DFT results

InGa3Se4, Al substituting for Ga (site 3 of 3) in a sheet, 1 in 12 by r²SCAN (remark: doubtful) => EA 3.90 eV
CdSiPAs (Cc), (010) surface, 12.2 Å film by r²SCAN => EA 4.31 eV
Ba4P2O (Cmce), (110) surface, 16.2 Å film by vdW-DF-C09 => EA 0.50 eV
BaBi2Li4 (R-3m, no. 166), (11-20)-oriented surface, 12.1 Å thick by r²SCAN+D3(BJ) => EA 2.86 eV
HgI2Mg (R-3m, no. 166), (11-20)-oriented surface, 6.1 Å thick by LDA => EA 3.25 eV
CdNa2STe (P3m1, no. 156), (11-20)-oriented surface, 4.6 Å thick by GGA-PBEsol => EA 2.42 eV
BeK4P2 (R-3m, no. 166), (11-20)-oriented surface, 11.0 Å thick by HSEsol => EA 1.69 eV
CsFH2Na2 (Immm, no. 71), (010)-oriented surface, 9.2 Å thick by HISS+SOC => EA 0.59 eV
InGa2As3 (C2221), (110) surface, 11.0 Å film by HISS => EA 3.56 eV
CoSb2O6 (P-31m), (10-11) surface, 9.4 Å film by HSE (remark: not the ground state) => EA 5.35 eV
AlCl6Sc (R3, no. 146), 2D slab, layer count 2 by LDA => EA 4.51 eV
Hf2Se10Sn3 (C2/m, no. 12), 2D slab, layer count 2 by r²SCAN+D3(BJ) => EA 5.85 eV
At2Pb (P63mc, no. 186), 2D slab, 1L by GGA-PBEsol => EA 3.92 eV
Sr5CaO6 (C2/m), (010) surface, 10.8 Å film by vdW-DF3-opt2 => EA 1.88 eV
RbLiO (Pnma), (010) surface, 8.7 Å film by r²SCAN => EA 0.98 eV
Cd3SSe2 (Cc, no. 9), (010)-oriented surface, 6.4 Å thick by r²SCAN => EA 3.98 eV